Simulation summary

At the AM05 level, the (100) surface of Mn2AlSi (I4/mmm) (7.5 Å film) shows a total magnetic moment per atom of 1.31 μB per atom.

According to r2SCAN+rVV10, the double perovskite La2LiO6Re (010) surface (film 8.5 angstroms in thickness) has a total magnetic moment per atom of 0.20 μB per atom.

According to r²SCAN, the tetragonal MnSb2Sr (100) surface (P4/nmm) (film 6.5 angstroms in thickness) (remark: not the ground state) has a total magnetic moment per atom of 0.67 μB per atom.

According to HSE12s, the tetragonal FeNi (110) surface (I41/amd) (film 9.9 angstroms in thickness) has a total magnetic moment per atom of 2.08 μB per atom.

At the HSE level, the trigonal Co4Fe (10-10) surface (P-3m1) (film 8.5 angstroms in thickness) shows a total magnetic moment per atom of 2.11 μB per atom.

According to WC, the rhombohedral Co3Fe2 (0001) surface (R-3m) (film 4.0 angstroms in thickness) has a total magnetic moment per atom of 2.19 μB per atom.

At the optPBE-vdW level, rhombohedral AuCrTe2 (R-3m) shows a total magnetic moment per atom of 0.75 μB per atom.

At the DFT-LDA level, cubic CrRh3 (Pm-3m) shows a total magnetic moment per atom of 0.25 μB per atom.

At the r²SCAN level, the cubic AlNiPdRh (110) surface (F-43m) (film 4.2 angstroms in thickness) shows a total magnetic moment per atom of 0.37 μB per atom.

According to SOGGA, U4SbPN4 (Cmmm) has a total magnetic moment per atom of 0.59 μB per atom.

According to N12, tetragonal AgGd2Zn (P4/mmm) has a total magnetic moment per atom of 3.41 μB per atom.

At the r²SCAN level, a film with its surfaces parallel to the (001) planes of thulium (about 8 Å thick, with yttrium in place of the outermost thulium) (remark: doubtful) shows a total magnetic moment per atom of 0.33 μB per atom.

According to HSE12s, the trigonal Ag3Co2Cu (11-20) surface (P3m1) (film 4.0 angstroms in thickness) (remark: doubtful: the cells may be in different spin or electronic states, so their differences needn't come from the stated change) has a total magnetic moment per atom of 0.75 μB per atom.

According to GGA-PBEsol, the tetragonal CoNi2Pd (100) surface (I-4m2) (film 8.9 angstroms in thickness) has a total magnetic moment per atom of 0.91 μB per atom.

At the optPBE-vdW level, the (0001) surface of Co (P6/mmm) (11.2 Å film) shows a total magnetic moment per atom of 1.67 μB per atom.

According to PBEsol+SOC, the trigonal CeCu2LiP2 (11-20) surface (P-3m1) (film 5.9 angstroms in thickness) has a total magnetic moment per atom of 0.11 μB per atom.